Calculated properties

r2SCAN predicts that Ru2Ca2BP2 (C2/m) has a bulk elastic modulus of 92 GPa. r2SCAN gives Nb2CoIrSn2 (Pm) an electron effective mass along a direction 5° from [001] of 0.32 m_e and an electron mass transverse to that direction of 0.30 m_e. r2SCAN gives Ni2La5As (I4/mcm) a plasma frequency of 2.26 eV, a vF,rms of 2.24 ×10⁵ m/s, a ρλ of 24.2 ×10⁻¹⁶ Ω m², a minimum unscreened plasma frequency of 1.66 eV, a largest principal value of ωp of 2.51 eV and a ρ0λ along the best axis of 20.6 ×10⁻¹⁶ Ω m². r2SCAN+U+rVV10 gives H6O2LiTiF6 (C2/m) a net magnetization of 0.06 μB per atom. r2SCAN gives HfScGe (P4/nmm) an average volume of scandium atoms by Bader partitioning of 12.5 Å3, an average volume of hafnium atoms by Bader partitioning of 18.5 Å3 and an average volume of germanium atoms by Bader partitioning of 30.4 Å3. r2SCAN gives Y5Ru3 (C2/m) a resistivity–mean free path product along the worst axis of 53.5 ×10⁻¹⁶ Ω m². r2SCAN+rVV10 predicts that LaSrAsS (R3m) has a bulk elastic modulus of 59 GPa. r2SCAN+rVV10 gives CeSrAs2 (P63/mmc) an electric field gradient (EFG) Vzz at strontium nuclei of -3.31 ×10²¹ V/m², a Sr-site field-gradient asymmetry parameter of 0.00, an absolute value of eQV_zz/h at the strontium nucleus of 24.4 MHz, a highest ν_NQR(Sr) of 4.07 MHz, an electric field gradient (EFG) Vzz at arsenic nuclei of 2.79 ×10²¹ V/m² and an As-site field-gradient asymmetry parameter of 0.00. HSE06 predicts that BaTe (P63/mmc) has a calculated bandgap energy of 2.01 eV. r2SCAN+rVV10 gives La4SeBr5 (C2/m) an average volume of lanthanum atoms by Bader partitioning of 24.8 Å3, an average volume of selenium atoms by Bader partitioning of 30.7 Å3 and an average volume of bromine atoms by Bader partitioning of 38.2 Å3. r2SCAN predicts that ordered Hf0.75Ti0.25Al2 (R3m) has an average volume of hafnium atoms by Bader partitioning of 17.7 Å3, an average volume of titanium atoms by Bader partitioning of 13.7 Å3 and an average volume of aluminum atoms by Bader partitioning of 16.9 Å3. r2SCAN predicts that PtNiMo (Imm2) has a shear modulus of elasticity of 119 GPa, an E of 312 GPa, a transverse contraction ratio of 0.31, a mass per unit volume of 14.2 g/cm3, a bulk modulus of 277 GPa and a universal anisotropy index A^U of 0.86. r2SCAN+rVV10 gives AcK3Sb2Se6 (C2/m) an electric field gradient (EFG) Vzz at actinium nuclei of 13.6 ×10²¹ V/m², an Ac-site field-gradient asymmetry parameter of 0.00, an electric field gradient (EFG) Vzz at antimony nuclei of -1.12 ×10²¹ V/m², a Sb-site field-gradient asymmetry parameter of 0.05, an absolute value of eQV_zz/h at the antimony nucleus of 14.7 MHz and a highest ν_NQR(Sb) of 4.40 MHz. r2SCAN predicts that Ta2AmO7 (C2/m) has a hole effective mass along the b axis of 8.0 m_e, a hole mass 14° off the c-axis of 9.8 m_e and a hole effective mass at 14° from the a* axis of 11 m_e. r2SCAN+rVV10 predicts that Cs2TeBr (Cmcm) has an atomic volume of 50.7 Å³ per atom. r2SCAN+U gives V6O7F5 (P1) a m*_DOS (electrons) of 3.7 m_e, an effective DOS Nc (T = 300 K) of 1.8e+20 cm⁻³, a gap to the next-higher conduction band in the same spin channel of 0.12 eV, an energy of the opposite-spin conduction band minimum above the CBM of 1.33 eV, a mh* of 3.8 m_e and a m*_DOS,h of 3.8 m_e.